First-principles data

compound	case	theory	remark	net s spin on the atom (in its PAW sphere) [electrons]	net p spin on the atom (in its PAW sphere) [electrons]
amorphous InGaZnO$_4$ quenched at 3 K/ps	O atom (neighbours Ga at 1.87 Å (which has 4 O), Ga at 1.98 Å (5 O), In at 2.16 Å (5 O); 2.53 Å from the defect) at interstitial H (charge 0; as H on metal; nearest metals In at 2.0 Å, Ga at 2.1 Å, Ga at 2.7 Å, Ga at 2.7 Å and In at 2.8 Å)	r²SCAN	a learned potential made the glass; the structure isn't a minimum in HSE06; this form is never the stable one in HSE06	0.002	0.078